Crystal	Space group	Case	Theory	Remark	Result
(0001)-oriented β-Si₃N₄ with 6.0 NH₂ and 6.0 NH surface species per nm²	-	band of the bend of CH bonded to two C (the 3rd highest in wavenumber of 9 such; 2 modes per cell) at the reacting site after the step N-H* + SiPh(OMe)3 → N-SiPh(OMe)2* + MeOH, cell covering 1.5 square nanometres	rev-vdW-DF2	such values missed their lab check in r2SCAN+rVV10; the product may have lower forms	intensity-weighted band center in the harmonic approximation 1172 cm-1
SiO₂(101) (α-cristobalite, 4.9 single silanols/nm²)	-	band of the bend of OH bonded to Si (mixed with the Si-O stretch of OH bonded to Si; the higher in wavenumber of 2 such; one mode per cell) at the reacting site after the step In-O-H* + HfCl4 → In-O-HfCl3* + HCl (earlier: InMe3 binds at O-H and loses Me as CH4, then H2O replaces the grafted group's Me with OH, releasing CH4 (twice)), cell covering 1.6 square nanometres	r2SCAN+rVV10	such values missed their lab check in r2SCAN+rVV10; the product may have lower forms	wave number (harmonic) 1049 cm-1
diamond-cubic Ge	Fd-3m	C on Ge's site next to S on Ge's site, at the measured lattice, charge 0, C3v symmetry, local vibrational mode: the 2nd highest of 2	PBEsol	-	harmonic wavenumber for a supercell of 64 lattice sites with single-k-point sampling 296 cm-1
hydroxylated monoclinic HfO2(-111), with 2.3 terminal OH and 2.3 bridging OH per nm²	-	band of the bend of OH bonded to Hf and Mo (the higher in wavenumber of 2 such; one mode per cell) at the reacting site after the step O-MoF5* + H2O → O-MoF4(OH)* + HF (earlier: MoF6 binds at O-H and loses F as HF), 1.3 nm² cell	PBEsol	such values missed their lab check in r2SCAN+rVV10; other bonds also changed, which the equation doesn't show; the product may have lower forms	wave number (harmonic) 915 cm-1